Computed values

With DFT (PBEsol), we obtain for Ti2Fe3Co2 in Cm, #8 (remark: doubtful) an average distance from the Ti site to its 8 nearest neighbors of 2.499 Å.